Calculated properties

heavily magnesium-doped InAlP2 (P-4m2) with 12.5% aluminum-site substitution (1.4×10²¹ cm⁻³), ordered alloy supercell, periodic charge-neutral doping, pristine r2SCAN lattice constants, SOC not included | LAK on r2SCAN geometries (remark: the same calculation in HSE06 missed its lab check) | optical effective mass along c of the undoped host in the rigid-band approximation at the same hole concentration: 0.758 m_0 | Drude optical mass transverse to c for the rigid valence bands of the undoped host with the same number of holes: 0.720 m_0
C (#227), Co_C at a Lomer edge dislocation, Burgers vector 1/2⟨110⟩, line along ⟨110⟩, glide plane (001), core structure: 5/7 ring, one defect per 10.1 Å of line | HSE06 on r2SCAN geometries (remark: not checked against measurements; the crystal between the cell's cores is strongly sheared) | Fermi level above the bulk VBM at which the defect in the bulk changes between charge states 0 and -1: 3.27 eV | Fermi level above the bulk VBM at which the defect in the bulk changes between charge states -1 and -2: 4.59 eV
wurtzite AlN (#186), Ru substitutional on Al (Ru_Al), charge +2, spin 1/2, about Cs symmetry, nucleus: Al with 4 N at 1.87 to 1.96 Å, 3.2 Å from the atom with the most spin | DD-PBE0 on HSE06 geometries | ²⁷Al nuclear quadrupole coupling constant (NQCC): 6.95 MHz | spin density integrated over the atom's Voronoi cell: 0.007 electrons
β-Si3N4 (P63/m), B on Si's site next to Ti on Si's site, charge 0, spin 1/2, about Cs symmetry, nucleus: N with 3 Si at 1.74 to 1.75 Å, 2.82 Å from the atom with the most spin, mean of 2 alike | DD-PBE0 on HSE06 geometries | isotropic hyperfine parameter A_iso of ¹⁴N: 5.76 MHz | dipolar hyperfine coupling T of ¹⁴N (A∥ = A_iso + 2T): 4.68 MHz | quadrupolar coupling constant CQ for nitrogen-14: -1.49 MHz | spin density integrated over the atom's Voronoi cell: 0.081 electrons
monoclinic HfO2 (P21/c), Ca on Hf's site next to interstitial H, in its lowest form at each charge | DD-r2SCAN (remark: the pair may not be bound; not checked against measurements) | lowest eigenvalue of the elastic dipole tensor in charge state -3, with the Fermi level at the VBM (positive for lattice expansion): 10.1 eV | second-largest principal value of the elastic dipole tensor Pij at q = -3 with the Fermi level at the valence band edge (positive sign for expansion): 15.2 eV | highest principal component of the elastic dipole tensor, P_max (charge state -3, Fermi level at the valence band maximum, positive for expansion of the host): 26.1 eV
α-cristobalite SiO2(101) with 4.9 single silanols per nm², band of the bend of OH bonded to Si (mixed with the Si-O stretch of OH bonded to Si; motion of the slab's own bonds; one mode per cell) at the reacting site before the step O-H* + Hf(MeCp)2Me(OMe) → O-Hf(MeCp)Me(OMe)* + MeCpH, 1.6 nm² cell | rev-vdW-DF2 (remark: such values missed their lab check in r2SCAN+rVV10) | band position (harmonic approximation): 976 1/cm
In-Zn-O in the amorphous phase (In:Zn at. ratio 1:2), 48 Zn atoms, defect-free, melt-quenched sample 7 | r²SCAN (remark: not checked against measurements; a learned potential made the glass) | one-sigma scatter of initial-state 1s BE shifts among Zn atoms: 0.24 eV | lowest initial-state Zn 1s BE shift relative to the site average: -0.50 eV | most positive initial-state Zn 1s chemical shift from the average binding energy of these zinc atoms: 0.77 eV
amorphous In2O3, In atom (bonded to 6 O at 2.06 to 2.44 Å) (the higher in coupling of 2 such), defect-free, quenched sample 6 | r2SCAN with semicore states (remark: such values missed their lab check, which had only other elements; a learned potential made the glass) | C_Q (e²qQ/h) of ¹¹⁵In: 182 MHz
NiSi-on-NiSi(111) thermal ALD (Ni/Si-terminated starting surface, Ni(CH2CHCH2)2 pulse then SiH2I2 pulse), doses: 10 Pa for 2 s then 100 Pa for 10 s, with 5 s purges | a mean-field microkinetic model on optB88-vdW//rev-vdW-DF2 (worse than guessing on published processes) (remark: this model missed its lab check; growth from the precursor alone may be false; the model has no sink for the precursor's carbon, so any that stays limits growth; some by-products' volatility is assumed; self-limited growth, with solid C favoured; the amount may depend on the film's assumed reach) | net areal density of Ni atoms added per cycle at 300 °C: 1.5 atoms/nm² | net areal density of Si atoms added per cycle at 300 °C: 1.3 atoms/nm²
the aqueous cleavage of the Si-N bond of SiF3-N(SiH3)2 (a cluster model of silicon nitride) by HF2⁻, no further explicit waters, etchant at 1 mol/L, associative path | r2SCAN-D4/SMD//B3LYP-D4 (remark: this method missed its lab check; no saddle was found, so a constrained structure stands in for it; in ωB97M-V/SMD it lies below a neighboring minimum, so is no barrier from that side; with so few waters the separated reactants lie too high, so the etchant seems too reactive) | free energy of the Si–F bond-forming transition state TS1 relative to the isolated reactants at 25 °C: 22.2 kJ mol⁻¹
InN(0001) with adsorbed H, reaction H2O(g) + H* → OH* + H2(g) (exchange with a surface group; the molecule's H atom bonds to the surface group's H atom, and the rest of the molecule stays on the surface) at a surface In atom, θ_H = 0.75 ML, cell area 1.30 nm² | r2SCAN+rVV10 | Bader atomic charge Q(In) of the reacting atom in the transition-state structure: 1.53 e | Bader atomic charge Q(O) of the reacting atom in the transition-state structure: -1.22 e
single aluminum adatom on a bare TiC(100) surface, before reaction with the surface | GGA-PBEsol (remark: the same calculation in r2SCAN+rVV10 missed its lab check) | Eb = E_slab + E_atom − E_slab+atom: 2.91 eV
gas-phase dissociation MnEt(CO)5 → MnEt(CO)4 + CO | r2SCAN-D4//ωB97X-D3(BJ) (remark: not checked against measurements) | bond strength (BDE, 0 K): 1.13 eV
Ru(hfac)2(CO)2 adsorbed on Ru(0001) precovered with 15.7 Zn per nm², 1.59 nm² cell, hfac: hexafluoroacetylacetonate | r2SCAN+rVV10//rev-vdW-DF2 (remark: the same calculation in rev-vdW-DF2 missed its lab check on clean surfaces) | E_ads (negative if bound): -0.64 eV
wet-etch step in which aqueous HF2⁻ breaks the Si-O bond of the SiO2 cluster model Si(OH)2F-OSi(OH)3, plus 2 explicit H2O, etchant conc. 1 M, proceeding associatively | ωB97M-V/SMD//B3LYP-D4 (remark: this method missed its lab check; the change with temperature is unreliable) | Δ‡G at 80 °C (greatest increase from the reactants or any preceding local minimum): 39.0 kJ mol⁻¹ | log₁₀(k_TST/s⁻¹) per bond (80 °C, [etchant] = 1 M): 7.1
polar Pca2₁ phase of HfO2 with 6.25 cat.% Si and 6.25 cat.% Sn, zero stress, single Hf28Si2Sn2O64 SQS cell, homogeneous polarization switching with polar and spacer layers interchanged | r2SCAN+rVV10 (remark: this method missed its lab check; the polar phase is strongly distorted; real films switch at far lower fields) | intrinsic switching field from the maximum slope of the energy path, forward: 6.6 MV/cm | intrinsic coercive field from max. dE/dP along the path, backward switching: 6.8 MV/cm
(001)-(2×1) surface of Si, clean away from the reaction site, reaction GeCl3* → GeCl2* + Cl* (decomposition of an adsorbed fragment; the group's Cl moves to a surface Si atom that is two bonds from its site, and its Ge atom bonds to a surface Si atom that is two bonds from its site) at the two atoms of one dimer (Si-GeCl3 and Si-Cl), 2.36 nm² simulation cell | RPBE//r2SCAN+rVV10 (remark: r2SCAN+rVV10 missed its lab check on barriers; may be too high, as neighbouring dimers tilt alike at a saddle; the path was followed in a higher electronic state; the surface rearranged as it relaxed) | Ea, largest rise from a local minimum to a saddle point: 0.23 eV | activation energy for the back reaction: 1.05 eV
GaAs (#216), F_i at the Ga-terminated core of the 90° Shockley partial, Burgers vector 1/6⟨112⟩, line along ⟨110⟩, glide plane (111), core structure: glide set, with the double-period reconstruction, one defect per 16.0 Å of line | HSE06 on r2SCAN geometries (remark: the same calculation in r2SCAN missed its lab check in Si; includes the potential of a charged line, which depends on the cell) | dislocation binding energy for a Fermi level 0.45 eV above the valence band maximum, positive if attractive: 2.19 eV | dislocation binding energy for a Fermi level 1.19 eV above the valence band maximum, positive if attractive: 0.71 eV
VN (#187), Be diffusion by exchange with a vacancy, replacing nitrogen, with a nitrogen-site vacancy as its partner | optB86b-vdW on r2SCAN geometries (remark: not checked against measurements; a structure wasn't relaxed in its final electronic state; activation energies built on it missed their lab check) | migration barrier within the (001) plane: 3.07 eV | upper bound on the barrier to 3D long-range migration, Em: 3.93 eV | maximum saddle-point energy of the dopant-moving jumps, with the lowest dopant–vacancy pair as zero: 2.05 eV
amorphous In-Zn oxide (In:Zn = 1:5), O atom (bonded to 1 In and 3 Zn at 1.97 to 2.13 Å) (the higher in coupling of 2 such), defect-free, quenched sample 6 | r2SCAN with semicore states (remark: such values missed their lab check; a learned potential made the glass) | ¹⁷O quadrupolar coupling constant C_Q: 2.26 MHz
perovskite BaTiO3 with 1 Ti replaced by Sc and 1 O by F in a supercell of 8 formula units, lowest-energy arrangement identified, zero stress, space group Cm (No. 8) | r2SCAN+rVV10 (remark: not checked against measurements) | largest oxygen shift from the ideal position: 0.10 Å | largest fluorine shift from the ideal position: 0.06 Å
R3m-phase InGaZnO4 doped on the Zn site at Ce/(Ce + Zn) = 11.1 at.% (1.4×10²¹ Ce atoms/cm³), crystal with separate Ga and Zn layers, neutral dopants in a periodic supercell, undoped r2SCAN lattice parameters, without SOC | TASK on r2SCAN geometries (remark: the same calculation in HSE06 missed its lab check; the Fermi level is uncertain) | EF relative to the VB edge: 4.064 eV | doping-induced increase in optical bandgap: 1.406 eV
bare Ir(111) substrate, ordered monolayer of the phosphonic acid C2H7O3P (R-PO(OH)2 → RPO3H* + ½ H2, R = ethyl), 4.49 molecules per square nanometre, with 2 in the computational cell | r2SCAN+rVV10 on rev-vdW-DF2 geometries (remark: not checked against measurements; a thicker slab probably binds a little more strongly) | monolayer formation energy per molecule from the uncoated substrate and the vapor (negative values favorable): -1.62 eV
H-capped 4H-SiC(000-1) with 9.2 H per nm² swapped for F (one H on every top C before exchange), in-plane supercell area: 0.98 nm2 | r2SCAN+rVV10 (remark: a rebuilt layer, which a real surface needn't reach; on the hexagonally stacked one of this polytype's two terraces; this coverage is unstable against its neighbours, or a lower structure was missed; this method missed its lab check on level shifts) | E_vac(modified) − E_vac(unmodified), each relative to the potential deep in the slab: 3.72 eV